PBEsol run on TiSiC2 (P3m1, #156) finished: volume = 12 Å³ per atom
PBE run on Tm2ZrV3Ge6 (Immm, #71) finished: volume = 18 Å³ per atom
PBEsol run on Ta3AlC2 MAX phase, under uniaxial strain of +3% in the [0001] direction finished: density of states within about 0.4 eV of the Fermi level = 0.175 states/eV per atom
PBE run on V2Ir3Cu3 (P-4m2, #115), at a pressure of 15 GPa finished: density of states within about 0.2 eV of the Fermi level = 0.941 states/eV per atom
PBE+U run on Tb2MnSbO7 (Imma, #74) finished: volume = 13 Å³ per atom
MACE-MPA-0 (machine-learned potential) run on HfSn2GeO8 (Cmm2, #35), under uniaxial strain of +3% in the [100] direction finished: volume = 12 Å³ per atom
PBEsol run on Bi2O2Se (I4/mmm), -4.5% uniaxial strain along [001], other dimensions held (remark: without LO-TO splitting) finished: highest zone-center phonon = 445 cm⁻¹
PBE run on ordered Sn0.25Si0.75O2 (C2, #5) finished: density = 2.812 g/cm³, mean distance to the nearest neighbour = 1.657 Å, lattice constant a = 7.319 Å, lattice constant b = 7.286 Å, lattice constant c = 7.330 Å, β of the conventional cell = 90.44 °